* 4H-carborundum (P6₃mc, no. 186), Oᵢ-Mg_Si pair, 4H polytype, charge -1, spin 1/2, on the quasi-cubic site of Si, about Cs symmetry, nucleus: Si with 1 O at 1.63 Å and 3 C at 1.84 to 1.85 Å, 2.63 Å from the atom with the most spin: HSE06 (remark: the isotropic part lacks core polarization) ²⁹Si A-tensor principal component of least magnitude -52.8 MHz, ²⁹Si A-tensor principal component of second-largest magnitude -52.8 MHz, ²⁹Si principal hyperfine coupling constant of largest magnitude -65.4 MHz